aqueous [Sc(C2H7O7P2)(H2O)6]²⁺, square antiprismatic, singlet, ligand bound by 2 phosphoryl O, protonated at alcohol O and phosphoryl O ×3; ligand, in any protonation state: 1-hydroxyethane-1,1-diphosphonate | ωB97M-V/SMD//B3LYP-D4 with no outer waters | lowest Wiberg bond order from Sc to the ligand's phosphoryl O: 0.38 | highest Wiberg bond order from Sc to the ligand's phosphoryl O: 0.45 | lowest Wiberg bond order from Sc to water: 0.28 | highest Wiberg bond order from Sc to water: 0.32